We ran DFT-HSE06 on Hf6CN [P312] (remark: doubtful: it includes the strain energy of another functional's geometry) and found that its energy of mixing ΔE_mix (reference states: Hf3N and Hf3C, both in space group P6322) is -2.141 meV/atom.